According to MACE-MPA-0 (machine-learned potential), Ti5Pt3 (P4/mmm) (remark: doubtful: it relaxed to a cell whose proportions differ from the given one's by over 8%) has a bulk modulus of 186 GPa.
According to hybrid DFT (HSE06), AuIn3Pd5 (#193) (under 2.5 GPa) has a computed VBM–CBM gap of 0.00 eV.